r2SCAN gives CuRhGeS₄ (Imma, no. 74) (for T = 300 K) a cubic anharmonic force as a percentage of the harmonic force at classical thermal displacements of 15, a percentage contribution of four-phonon processes to the scattering of heat-carrying phonons of 7 and a percentage of κ_lat carried by phonon coherences of 2.
r2SCAN + spin-orbit coupling gives electrons in HfP2 (Pnma) (remark: The undoped crystal's own electrons and holes change the coefficient by 10 μV/K or more up to 10²¹ per cm³ at 300 K, up to 10²¹ at 600 K and up to 10²¹ at 900 K, and the second set's often at heavier doping and lower temperature too. Those values hang on the overlap, and on giving electrons and holes the same relaxation time. r2SCAN can close a real gap. HSE06 gives these bands no gap) a Seebeck coefficient at 300 K and a carrier concentration of 1e+18 cm⁻³ of 0 μV/K, a Seebeck coefficient at 300 K and a carrier concentration of 1e+19 cm⁻³ of 0 μV/K, a Seebeck coefficient at 300 K and a carrier concentration of 1e+20 cm⁻³ of 0 μV/K and a Seebeck coefficient at 300 K and a carrier concentration of 1e+21 cm⁻³ of -8 μV/K.